Formula; System; Method; Remark; Nuclear quadrupole coupling constant C_Q of ¹⁷O [MHz]
amorphous In-Ga-Zn oxide (In:Ga:Zn = 4:1:1); O atom (bonded to 4 In at 2.15 to 2.22 Å), defect-free, quenched sample 1; r2SCAN with semicore states; "such values missed their lab check; a learned potential made the glass"; -1.85